compound & space group & case & method & remark & result \\
\hline
bare Mo(110) surface & - & ordered monolayer of the phosphonic acid C12H27O3P (R-PO(OH)2 → RPO3H* + ½ H2, R = dodecyl) & BEEF-vdW on rev-vdW-DF2 geometries & this kind of calculation missed its lab check & packing density with the lowest energy per molecule (out of 3.58, 4.09 and 4.77) 4.77 molecules/nm² \\
ferroelectric lithium metaniobate & R3c, rhombohedral & C substituting for Nb ($\mathrm{C_{Nb}}$), optimal growth conditions for doping, C at -2.35 eV and Nb at -7.45 eV on a chemical-potential scale where the pure elements are 0 & r²SCAN with HSE06 band edges & not checked against measurements & formation energy with Fermi level at valence band top (charge +3) -1.66 eV; formation energy with Fermi level at valence band top (charge +2) 0.01 eV; formation energy with Fermi level at valence band top (charge +1) 2.03 eV; formation energy with Fermi level at valence band top (charge -1) 4.53 eV; formation energy with Fermi level in mid gap 2.02 eV \\
interstitial F in a non-crystalline In-Ga-Zn mixed oxide (In:Ga:Zn = 2:1:2 by moles of metal) & - & q = -1, fluoride, d(F–Zn) = 2.07 Å, d(F–In) = 2.12 Å, 2.48 Å & r²SCAN & a learned potential made the glass & highest harmonic wavenumber of the defect's atoms, with the host held 424 cm-1; Bader charge of that F -0.80 e \\
elementary step AlH$_3$(N(CH$_3$)$_3$)* → AlH$_2$(N(CH$_3$)$_3$)* + H* over the Al-terminated Al$_3$Ta(110) slab & - & - & rev-vdW-DF2 & this method missed its lab check; the saddle is mainly another motion than the bond's breaking; the top lies below the separated reactants or products & activation barrier from the adsorbed reactant 0.12 eV; energy of the transition state relative to the gas-phase reactant -1.48 eV \\
bare GaAs(110) & - & recoil ejection of As from the surface, kick 25° from the outward normal at a random open azimuth to the As atom, which has 3 As-Ga bonds to the surface and is outermost, 1.35 nm² cell at 0 K & RPBE on r²SCAN geometries & not checked against measurements & frozen-atom removal energy (to take neutral As far away with every atom frozen) 4.94 eV \\
Te-for-Hf substitution at the (010)-plane 180° ferroelectric domain wall in o-phase (Pca2_1) Hf$_{0.5}$Zr$_{0.5}$O$_2$ & - & tetragonal distortion in antiphase across a Pbca-like boundary, polar layers not offset, cation planes alternating along the c axis, net charge 0, defect at nonpolar parent coordinates (0, 0, 0), 53 Å² of boundary per defect, boundary motion with O traversing the cation plane & LDA on r²SCAN+rVV10 geometries & not checked against measurements & barrier for the wall to step through the defect (easier direction) 0.708 eV; barrier for the wall to step through the defect (harder direction) 0.827 eV; highest overall climb for the wall to pass the defect (easier direction) 0.889 eV; highest overall climb for the wall to pass the defect (harder direction) 0.911 eV; barrier for the same area of wall without the defect 0.766 eV \\
hydroxylated α-Al$_2$O$_3$(0001) with 15.3 bridging OH/nm² & - & reaction O-H* + HfCl4 → O-HfCl3* + HCl (first ligand exchange), 1.37 nm² surface cell & rev-vdW-DF2//r²SCAN+rVV10 & r2SCAN+rVV10 missed its lab check on barriers & activation barrier (from the adsorbed state) 1.01 eV; transition-state energy (relative to the separated reactants) -1.34 eV \\
bare Cu(111) & - & reaction HfCp(NMe2)3 → C11H22HfN3* + H* (by C-H scission; HfCp(NMe2)3 = (cyclopentadienyl)tris(dimethylamido)hafnium) at a full inhibitor layer of aniline (bound by aniline → C6H6N* + ½ H2; 5.4 per nm²), 1.48 nm² cell, gas at 10 Pa & transition-state theory on optB88-vdW//r²SCAN+rVV10 & not checked against measurements; a surface atom is drawn up, over an unknown barrier; from a constrained structure, not a true saddle; with estimated vibrations & log10 of the rate constant of the reaction from the adsorbed state in s⁻¹ (250 °C) -15.1 \\
In-Ga-Zn oxide (amorphous, 1:3:6 metal atomic ratio) & - & Zn atom (bonded to 4 O; 2.61 Å from the defect) at an O vacancy holding one H (charge -1; as H on metal; the missing O was bonded to 1 Ga and 2 Zn; nearest metals Ga at 1.5 Å, Zn at 1.7 Å, Zn at 1.8 Å, Zn at 2.7 Å and Ga at 3.3 Å) & r²SCAN & such values missed their lab check; a learned potential made the glass; metals trap two of the electrons, and in HSE06 such forms are almost never as stable as charge +1 & quadrupole coupling C_Q of ⁶⁷Zn 28.2 MHz; field-gradient asymmetry η 0.24 \\
N(Si)2(Ga) dangling-bond defect near the interfaces of Si$_3$N$_4$ with the polar faces of GaN & - & 1.1 Å into the amorphous Si3N4 from interface 1, the Ga face, (0001), of GaN against Si3N4, total charge 0, reaction: N-H + H′2 → N-H′ + HH′ & RPBE + transition-state theory with a kT/h prefactor & one path at one site in one model; not checked against measurements & log10 of the zero-point-corrected forward rate per second (at 125 °C) -23.1; log10 of the zero-point-corrected forward rate per second (at 400 °C) -8.2; log10 of the zero-point-corrected reverse rate per second (at 125 °C) -23.1; log10 of the zero-point-corrected reverse rate per second (at 400 °C) -8.2 \\
reaction CF$_3$CH$_2$I(g) → CF$_3$CHI(g) + H(g) & - & parent molecule: 1,1,1-trifluoro-2-iodoethane & ωB97M-V//ωB97X-D3(BJ) & not checked against measurements & bond dissociation energy at 0 K 4.27 eV \\
a single F adatom on bare Si(100), with buckled dimers (p(2×2)) & - & - & r²SCAN+rVV10 & may depend on the cell and k-mesh & distance to the nearest Si atom (at the easiest hop's saddle) 1.85 Å; height above the clean surface's outermost atom (at the easiest hop's saddle) 0.28 Å; magnitude of its Hirshfeld spin moment (at the easiest hop's saddle) 0.00 μB \\
gas-phase dissociation InMe2(OSiMe3)⁻ → InMe2⁻ + OSiMe3 & - & - & ωB97M-V//ωB97X-D3(BJ) & not checked against measurements & dissociation energy at 0 K 3.67 eV \\
a-Si$_3$N$_4$ with coverages of 4.3 nm⁻² for F and 4.3 nm⁻² for NH & - & etch step (*N)SiF3 + HCl(g) → *NH + SiClF3(g) (HCl breaking the last Si-N back bond; once the site has reacted with 2 HF), at the Si atom initially coordinated to three F at 1.57, 1.57 and 1.58 Å and one N at 1.68 Å, breaking the 1.68 Å bond, 1.16 nm² supercell & HSE06-D3(BJ)//r²SCAN+rVV10 & r2SCAN+rVV10 missed its lab check on barriers; its edge-sharing tetrahedra may be unusually reactive; one patch of a glass that a learned potential made; one site of one small amorphous model; the reference surface relaxed to a lower form; the surface is metastable, as it has a lower form & activation barrier (from the adsorbed state) 1.01 eV; transition-state energy (relative to the separated reactants) 0.66 eV; reverse barrier (from the adsorbed products) 0.84 eV \\
gas-phase electron–Te(SiH$_3$)Cl collision process yielding the Te(SiH$_3$)⁺ fragment ion, a neutral Cl atom and 2 free electrons & - & - & PBE0-D3(BJ)//ωB97X-D3(BJ) & not checked against measurements & thermochemical threshold energy at 0 K 11.05 eV \\
In-Ga-Zn oxide (amorphous, 1:1:2 metal atomic ratio) & - & O atom (bonded to 1 In, 1 Ga and 1 Zn at 1.82 to 2.16 Å), pristine structure from quench run 1 & LAK on r²SCAN geometries & such values missed their lab check; a learned potential made the glass; the sign means little, as η is near 1 & quadrupole coupling C_Q of ¹⁷O -4.28 MHz \\